Simulation summary

At the PBE0-D3(BJ)//ωB97X-D3(BJ) level, the gas-phase dissociative ionization e⁻ + CoMe(CO)3 → Co(CO)3⁺ + CH3 + 2 e⁻ (remark: not checked against measurements; a ground state's spin is unsure) shows a thermodynamic threshold (T = 0 K) of 8.77 eV. At the PBE0-D3(BJ)//ωB97X-D3(BJ) level, the gas-phase dissociative ionization e⁻ + InCl2(NHtBu) → InCl2⁺ + NHtBu + 2 e⁻ (remark: not checked against measurements) shows a thermodynamic threshold (T = 0 K) of 10.72 eV. According to ωB97M-V//ωB97X-D3(BJ), the gas-phase dissociative electron attachment e⁻ + SbH2(SMe) → SbH2 + SMe⁻ (remark: not checked against measurements) has a thermodynamic threshold (T = 0 K) of 0.53 eV. At the CCSD(T)//ωB97X-D3(BJ) level, the gas-phase dissociative ionization e⁻ + SiMe2(OSiH3) → SiMe(OSiH3) + CH3⁺ + 2 e⁻ (remark: not checked against measurements) shows a thermodynamic threshold (T = 0 K) of 12.08 eV. According to PBE0-D3(BJ)//ωB97X-D3(BJ), the gas-phase ion-pair formation e⁻ + SbH2(SiMe3) → SbH(SiMe3)⁺ (rearranged) + H⁻ + e⁻ (remark: not checked against measurements) has a thermodynamic threshold (T = 0 K) of 9.60 eV. According to PBE0-D3(BJ)//ωB97X-D3(BJ), gas-phase negative ion formation via e⁻ + RhBr(CO) → Rh(CO)⁻ + Br (remark: not checked against measurements) has a thermodynamic threshold (T = 0 K) of 1.72 eV. According to r2SCAN-D4//ωB97X-D3(BJ), gas-phase negative ion formation via e⁻ + OsOF$_{2}$ → OsF$_{2}$⁻ + O (remark: not checked against measurements) has a thermodynamic threshold (T = 0 K) of 3.51 eV. According to B2GP-PLYP-D3(BJ)//ωB97X-D3(BJ), the gas-phase dissociative ionization e⁻ + BCl(OtBu) → B(OtBu)⁺ (as loosely held pieces) + Cl + 2 e⁻ (remark: not checked against measurements) has a thermodynamic threshold (T = 0 K) of 11.16 eV. According to B2GP-PLYP-D3(BJ)//ωB97X-D3(BJ), the gas-phase dissociative electron attachment e⁻ + NiPr2 → NiPr + iPr⁻ (parent molecule: diisopropylaminyl radical) (remark: not checked against measurements) has a thermodynamic threshold (T = 0 K) of 3.35 eV. According to PBE0-D3(BJ)//ωB97X-D3(BJ), the gas-phase dissociative ionization e⁻ + PCl2 → PCl⁺ + Cl + 2 e⁻ (remark: not checked against measurements) has a thermodynamic threshold (T = 0 K) of 12.64 eV. At the PBE0-D3(BJ)//ωB97X-D3(BJ) level, the gas-phase dissociative electron attachment e⁻ + NbO(NH2)2 → Nb(NH2)2 + O⁻ (remark: not checked against measurements) shows a thermodynamic threshold (T = 0 K) of 6.23 eV. According to ωB97M-V//ωB97X-D3(BJ), the gas-phase dissociative electron attachment e⁻ + ZnCl2(NMe3) → ZnCl2⁻ + NMe3 (remark: not checked against measurements) has a thermodynamic threshold (T = 0 K) of -0.03 eV. At the ωB97M-V//ωB97X-D3(BJ) level, the gas-phase ion-pair formation e⁻ + Hf(OEt)4 → Hf(OEt)3⁺ + OEt⁻ + e⁻ (remark: not checked against measurements) shows a thermodynamic threshold (T = 0 K) of 9.32 eV. At the r2SCAN-D4//ωB97X-D3(BJ) level, the electron-impact fragmentation of CoH(CO)$_{2}$ gas into the cation Co(CO)$_{2}$⁺ and the atomic anion H⁻ (remark: not checked against measurements) shows a thermodynamic threshold (T = 0 K) of 8.85 eV. At the r2SCAN-D4//ωB97X-D3(BJ) level, the gas-phase dissociative electron attachment e⁻ + SnCl(NMe2)2 → Sn(NMe2)2⁻ + Cl (remark: not checked against measurements) shows a thermodynamic threshold (T = 0 K) of 2.00 eV. At the CCSD(T)//ωB97X-D3(BJ) level, the gas-phase ion-pair formation e⁻ + TaO(OMe)2 → Ta(OMe)2⁺ + O⁻ + e⁻ (remark: not checked against measurements; a ground state's spin is unsure) shows a thermodynamic threshold (T = 0 K) of 12.97 eV. According to ωB97M-V//ωB97X-D3(BJ), the gas-phase dissociative ionization e⁻ + BH2(AsH3) → BH2⁺ + AsH3 + 2 e⁻ (remark: not checked against measurements; the neutral has a lower form) has a thermodynamic threshold (T = 0 K) of 9.19 eV. According to PBE0-D3(BJ)//ωB97X-D3(BJ), the gas-phase dissociative ionization e⁻ + GeCl2(OtBu) → GeCl2⁺ + OtBu + 2 e⁻ (remark: not checked against measurements) has a thermodynamic threshold (T = 0 K) of 11.76 eV. According to CCSD(T)//ωB97X-D3(BJ), the gas-phase dissociative ionization e⁻ + HNO3 → HONO + O⁺ + 2 e⁻ (parent molecule: nitric acid) has a thermodynamic threshold (T = 0 K) of 16.54 eV. According to CCSD(T)//ωB97X-D3(BJ), the gas-phase dissociative electron attachment e⁻ + AlF3(NCMe) → AlF2(NCMe)⁻ (as loosely held pieces) + F (NCMe: acetonitrile) (remark: not checked against measurements) has a thermodynamic threshold (T = 0 K) of 5.47 eV. According to PBE0-D3(BJ)//ωB97X-D3(BJ), the gas-phase ion-pair formation e⁻ + TiMeCl → TiMe⁺ + Cl⁻ + e⁻ (remark: not checked against measurements) has a thermodynamic threshold (T = 0 K) of 7.79 eV. At the B2GP-PLYP-D3(BJ)//ωB97X-D3(BJ) level, the gas-phase dissociative electron attachment e⁻ + SnMeF2 → SnF2⁻ + CH3 (remark: not checked against measurements) shows a thermodynamic threshold (T = 0 K) of -0.37 eV. According to PBE0-D3(BJ)//ωB97X-D3(BJ), the gas-phase dissociative ionization e⁻ + AlMe2(OCH2CF3) → AlMe(OCH2CF3) + CH3⁺ + 2 e⁻ (remark: not checked against measurements) has a thermodynamic threshold (T = 0 K) of 13.40 eV. At the ωB97M-V//ωB97X-D3(BJ) level, the electron-impact fragmentation of InH$_{2}$(OH) gas into the cation InH(OH)⁺ and the atomic anion H⁻ (remark: not checked against measurements) shows a thermodynamic threshold (T = 0 K) of 9.29 eV.